1. melt-quenched amorphous InGaZnO₄ (quench rate 270 K/ps), Zn atom (bonded to 5 O; 3.86 Å from the defect) at an O vacancy holding two H (charge +2; as one H on metal and a hydroxyl; the missing O was bonded to 2 In and 2 Ga; nearest metals Ga at 1.8 Å, In at 2.0 Å, Ga at 2.4 Å, In at 2.6 Å and In at 3.7 Å): DFT (r2SCAN) (remark: such values missed their lab check; a learned potential made the glass; the sign means little, as η is near 1) quadrupole coupling C_Q of ⁶⁷Zn -12.8 MHz, field-gradient asymmetry η 0.96